Crystal & Space group & Functional & Calculated least direct gap [eV] & Calculated band gap with spin-orbit coupling [eV] & Density [g/cm³] & Energy above competing phases [meV/atom] \\
\hline
Ag2HgGeTe3S & Cm & r²SCANh & 0.76 & 0.65 & 6.31 & 30 \\